Simulation summary

cubic diamond (carbon), lithium substitutional, charge +1, spin 1, about C3v symmetry, nucleus: C with 3 C at 1.47 to 1.52 Å and 1 Li at 1.73 Å, with the most spin, mean of 3 alike / DD-PBE0 on HSE06 geometries (remark: may be spin-contaminated) / isotropic ¹³C hyperfine coupling a: 36.9 MHz / axial ¹³C hyperfine coupling b (A∥ = a + 2b): 29.7 MHz / net spin on the atom (in its Voronoi cell): 0.475 electrons
4H-silicon carbide, chlorine–aluminum complex (Cl_C–Al_Si), 4H polytype, charge -1, spin 1/2, on the hexagonal site of C and the quasi-cubic site of Si, about C1 symmetry, nucleus: C with 4 Si at 1.88 to 1.89 Å, 4.39 Å from the atom with the most spin, mean of 2 alike / PBEsol on HSE06 geometries / isotropic ¹³C hyperfine coupling a: 26.4 MHz / axial ¹³C hyperfine coupling b (A∥ = a + 2b): 1.18 MHz / net spin on the atom (in its Voronoi cell): 0.015 electrons